Compound, Symmetry, expt., Method, Result
hexagonal Zr2CBi, "P63/mmc, no. 194", -, r²SCAN, states at Fermi level with spin-orbit coupling 0.47 per eV per atom
hexagonal Co17Yb2, "P63/mmc, no. 194", "saturation magnetisation = 1.35 T (Th2Ni17 type, 298 K)", r²SCAN, magnetisation 1.47 T; spin polarisation at Fermi level -73 %
tetragonal Ru4FeV5, "P4/mmm, no. 123", -, r²SCAN, mean Bader basin volume (V) 9.6 Å³; mean Bader basin volume (Fe) 13.7 Å³; mean Bader basin volume (Ru) 17.6 Å³
Sr2Au4In3Al, P-4m2, -, r²SCAN, mean Bader charge (Sr) 1.45 e; mean Bader charge (Au) -1.33 e; mean Bader charge (In) 0.38 e; mean Bader charge (Al) 1.28 e
cubic ZnCuLa2, "Fm-3m, no. 225", -, r²SCAN, mean Bader basin volume (La) 25.0 Å³; mean Bader basin volume (Cu) 25.5 Å³; mean Bader basin volume (Zn) 26.4 Å³
CaNi4In, F-43m, -, r²SCAN, interband ε2 (0.5 eV) 71; interband ε2 (0.75 eV) 78; interband ε2 (1 eV) 51; interband ε2 (1.25 eV) 42; interband ε2 (1.5 eV) 33; interband ε2 (2 eV) 13
tetragonal PbLa2Se, "I41/amd, no. 141", -, r2SCAN+rVV10, permittivity at 633 nm (ε1) 4.9; permittivity at 633 nm (ε2) 9.1
rhombohedral AmFrTe2, "R-3m, no. 166", -, r2SCAN+rVV10, site moments (Am) 6.23 μB; site moments (Te) -0.18 μB